- Br1 Cs1 H1 O1 Rb1 (Cm): SevenNet-l3i5 (machine-learned potential) bulk modulus 10 GPa
- KLiBe2P2 (P-3m1): DFT-PBEsol bulk modulus 50 GPa
- Br6 Cr1 Mg1 (R-3): DFT-PBEsol bulk modulus 32 GPa
- As2 O2 Se3 Sr2 (C2/m): DFT-PBEsol bulk modulus 39 GPa